First-principles data

ωB97M(2)//PBE0-D3(BJ) predicts that the gas-phase reaction SiCl3I → SiCl3 + I has a 298 K enthalpy of reaction of 304.5 kJ mol⁻¹.
ωB97M-V//PBE0-D3(BJ) predicts that the gas-phase reaction ZrCl3 → ZrCl2 + Cl (remark: not checked against measurements; a ground state's spin is unsure) has a 298 K enthalpy of reaction of 513.1 kJ mol⁻¹.
ωB97M-V//PBE0-D3(BJ) predicts that the gas-phase reaction Co(MeCp)2 + H2 → Co(MeCp)H + MeCpH (remark: not checked against measurements; unsure, as CCSD(T) disagrees; a ground state's spin is unsure) has a molar enthalpy of reaction, Δ_rH_m, at 298 K of 148.7 kJ mol⁻¹, a G(products) − G(reactants) at 298 K and 1 bar of 122 kJ mol⁻¹, a G(products) − G(reactants) at 500 K and 1 bar of 105 kJ mol⁻¹ and a G(products) − G(reactants) at 700 K and 1 bar of 88 kJ mol⁻¹.
ωB97M(2)//PBE0-D3(BJ) gives the gas-phase reaction AlCl2(StBu) → AlCl2(SH) + Me2C=CH2 (remark: not checked against measurements) a molar enthalpy of reaction, Δ_rH_m, at 298 K of 73.2 kJ mol⁻¹.
PBE0-D3(BJ)//ωB97X-D3(BJ) predicts that the abstraction reaction ZrCl4 + CH3 → ZrCl3 + CH3Cl in the gas phase (remark: the same calculation in ωB97M-V missed its lab check on transition metals' reaction enthalpies) has a H(products) − H(reactants) at 298 K of 122.5 kJ mol⁻¹.
ωB97M(2)//PBE0-D3(BJ) predicts that the gas-phase reaction Mg(nPr)2 → MgH(nPr) + propene (remark: not checked against measurements) has a molar enthalpy of reaction, Δ_rH_m, at 298 K of 89.7 kJ mol⁻¹.
ωB97M(2)//PBE0-D3(BJ) predicts that the gas-phase reaction IrF3 + NH3 → IrF2(NH2) + HF (remark: not checked against measurements; a ground state's spin is unsure) has a molar enthalpy of reaction, Δ_rH_m, at 298 K of -86.6 kJ mol⁻¹.
ωB97M(2)//PBE0-D3(BJ) predicts that the gas-phase reaction Ta(NEt2)5 + NH3 → Ta(NH2)(NEt2)4 + HNEt2 (remark: not checked against measurements) has a molar enthalpy of reaction, Δ_rH_m, at 298 K of -3.6 kJ mol⁻¹.
ωB97M-V//PBE0-D3(BJ) predicts that the gas-phase reaction Ru(tBu-amd)2(CO)2 + NH3 → Ru(NH2)(tBu-amd)(CO)2 + HtBu-amd (tBu-amd: N,N'-di-tert-butylacetamidinato) (remark: not checked against measurements) has a molar enthalpy of reaction, Δ_rH_m, at 298 K of 134.1 kJ mol⁻¹, a G(products) − G(reactants) at 298 K and 1 bar of 109 kJ mol⁻¹, a G(products) − G(reactants) at 500 K and 1 bar of 91 kJ mol⁻¹ and a G(products) − G(reactants) at 700 K and 1 bar of 74 kJ mol⁻¹.
PBE0-D3(BJ) predicts that the gas-phase reaction SnMe3(tBu) → SnHMe3 + Me2C=CH2 (remark: not checked against measurements) has a molar enthalpy of reaction, Δ_rH_m, at 298 K of 91.8 kJ mol⁻¹ and a ΔS_rxn at 298 K and 1 bar of 173 J/(mol K).
rev-vdW-DF2//PBE0-D3(BJ) predicts that the gas-phase reaction WBr3 → WBr2 + Br (remark: not checked against measurements; a ground state's spin is unsure) has a 298 K enthalpy of reaction of 379.3 kJ mol⁻¹.
ωB97M-V//PBE0-D3(BJ) predicts that the gas-phase reaction Si(NMe2)3(StBu) → Si(NMe2)3(SH) + Me2C=CH2 (remark: not checked against measurements) has a molar enthalpy of reaction, Δ_rH_m, at 298 K of 66.6 kJ mol⁻¹, a G(products) − G(reactants) at 298 K and 1 bar of 6 kJ mol⁻¹, a G(products) − G(reactants) at 500 K and 1 bar of -37 kJ mol⁻¹ and a G(products) − G(reactants) at 700 K and 1 bar of -78 kJ mol⁻¹.